formula	case	theory	remark	oxygen-17 quadrupolar coupling C_Q [MHz]
melt-quenched amorphous InGaZnO4 (quench rate 3 K/ps)	O atom (bonded to 1 In, 1 Ga and 1 Zn at 1.85 to 2.07 Å), defect-free quenched configuration #3	HSE06 on r2SCAN geometries	such values missed their lab check; a learned potential made the glass	5.42